Simulation summary

Formula; System; Functional; Remark; Result
gas-phase reaction ZnI2 → Zn + I2; -; r2SCAN-D4//PBE0-D3(BJ); not checked against measurements; reaction enthalpy at 298 K 287.5 kJ/mol
gas-phase reaction Mo(cyclo[CH2CHCHCHCHCHCH])(CO)2 + SiF(OH)(OSiH3)2 → MoH(cyclo[CH2CHCHCHCHCHCH])(OSiF(OSiH3)2)(CO)2; "second reactant: a molecular model of a silanol beside a fluoride; surface modeled: silica"; r2SCAN-D4//ωB97X-D3(BJ); "not checked against measurements; a species has a lower, rearranged form"; reaction enthalpy at 298 K -84.6 kJ/mol
gas-phase reaction HfMe4 + HF → HfMe3F + CH4; -; CCSD(T)//PBE0-D3(BJ); -; reaction enthalpy at 298 K -243.3 kJ/mol
gas-phase reaction cyclo[CH2CH2CH2CHCH] → cyclo[CH2CHCH2CHCH] + H; -; RPBE//PBE0-D3(BJ); not checked against measurements; reaction enthalpy at 298 K 372.4 kJ/mol
WCl6 + HN(CH3)2 → W(N(CH3)2)Cl5 + HCl (protonolysis, gas phase); -; CCSD(T)//ωB97X-D3(BJ); the same calculation in ωB97M-V missed its lab check on transition metals' reaction enthalpies; reaction enthalpy at 298 K -59.5 kJ/mol
gas-phase reaction TiHCl3 → TiCl2 + HCl; -; ωB97M-V//PBE0-D3(BJ); "not checked against measurements; unsure, as CCSD(T) disagrees"; "reaction enthalpy at 298 K 196.0 kJ/mol; Gibbs energy of reaction at 298 K and 1 bar 151 kJ/mol; Gibbs energy of reaction at 500 K and 1 bar 120 kJ/mol; Gibbs energy of reaction at 700 K and 1 bar 90 kJ/mol"
Ga(CH3)3 + AlI3 → Ga(CH3)2I + Al(CH3)I2 (gas-phase ligand exchange); -; ωB97M-V//ωB97X-D3(BJ); not checked against measurements; "reaction enthalpy at 298 K -29.2 kJ/mol; Gibbs energy of reaction at 100 °C and 1 bar -38.6 kJ/mol; Gibbs energy of reaction at 200 °C and 1 bar -41.4 kJ/mol; Gibbs energy of reaction at 300 °C and 1 bar -44.2 kJ/mol; Gibbs energy of reaction at 400 °C and 1 bar -47.0 kJ/mol"
gas-phase reaction SeI2 + NH3 → SeI(NH2) + HI; -; ωB97M-V//PBE0-D3(BJ); not checked against measurements; "reaction enthalpy at 298 K 62.7 kJ/mol; Gibbs energy of reaction at 298 K and 1 bar 63 kJ/mol; Gibbs energy of reaction at 500 K and 1 bar 63 kJ/mol; Gibbs energy of reaction at 700 K and 1 bar 62 kJ/mol"